Formula	Symmetry	System	Method	Remark	Result
PbCd₃S₄	Cm, no. 8	-	DFT-PBEsol	-	theoretical direct gap Eg,dir 1.848 eV
ZrS₂ (zirconium disulfide)	R-3m, no. 166	at p = 2 GPa	HSEsol	-	theoretical direct gap Eg,dir 2.188 eV
Li₃LaP₂	P-3m1, no. 164	-	DFT-HSE06	-	theoretical direct gap Eg,dir 1.444 eV
ZnCd₂Al₃Bi₃Te₃	Cm, no. 8	-	DFT-HSE06	-	theoretical direct gap Eg,dir 0.707 eV
ordered Si₀.₅Sn₀.₅	P-6m2, no. 187	(0001) plane strained biaxially by +2%, remaining dimensions unchanged	DFT-r2SCAN	doubtful: the gap is so narrow that the bands may be crossed or inverted	theoretical direct gap Eg,dir 0.154 eV
SrCdAsI	R-3m, no. 166	under biaxial strain of -2% in the (0001) plane	DFT (LDA)	-	theoretical direct gap Eg,dir 0.766 eV
RbKBaSrBr₆	R3, no. 146	in the RbKBaSrI₆ lattice	WC	-	theoretical direct gap Eg,dir 4.217 eV
Cs₂ZnSnCl₆	Fm-3m, no. 225	-	DD-RSH-CAM	-	theoretical direct gap Eg,dir 4.370 eV
TiPtS₃Se	P3m1, no. 156	under biaxial strain of -0.8% in the (0001) plane	HSE06+D3(BJ)	-	theoretical direct gap Eg,dir 0.869 eV
Ca2Mg2AsS2Cl	Imm2	-	r2SCANh	-	theoretical direct gap Eg,dir 2.882 eV
KZrAsO₅	C2/c, no. 15	-	r2SCAN+D3(BJ)-ATM	-	theoretical direct gap Eg,dir 3.762 eV
Be2Zn3S3Te2	R3m	-	DFT-HSE06	-	theoretical direct gap Eg,dir 1.472 eV; hole effective mass mh* harmonically averaged over directions 0.337 m0